{"compound": "Si(100)-(2×1), with one F on each dimer atom", "system": "one impact of a neutral 75 eV Ar atom, incident along the normal, aimed at a point 0.1 Å from the highest atom, which is F, on a line that passes 0.11 Å from F 1.5 Å above the top and 0.60 Å from Si at the top, slab at 0 K, at the moment of the greatest force on the projectile", "method": "r2SCAN+rVV10 on r2SCAN geometries", "remark": "not checked against measurements; one trajectory, not a mean", "potential energy V (zero for the slab at rest with the projectile far away) [eV]": 31.13}
{"compound": "bare (100)-oriented TiN surface", "system": "one impact of a neutral 25 eV Cl atom, at normal incidence, lateral offsets 1.08 Å from N at the top and 1.12 Å from Ti 0.2 Å down from the top, surface at 0 K, at F_max on the projectile", "method": "PBEsol on r2SCAN geometries", "remark": "not checked against measurements; one trajectory, not a mean", "potential energy V (zero for the slab at rest with the projectile far away) [eV]": 10.16}